First-principles data

rev-vdW-DF2 run on Au₂P₂Se₃S [P1, no. 1] (remark: doubtful: it includes the strain energy of another functional's geometry) finished: AuPS₂–AuPSe₂ mixing energy (Cm endmembers as reference) = 11.31 meV atom⁻¹